AM05 run on IrCaSr2 (space group Pnma, No. 62), cobalt incorporated on the iridium sublattice, on 1 of 8 sublattice sites (remark: doubtful: it includes the strain energy of another functional's geometry) finished: substitution energy = 1.65 eV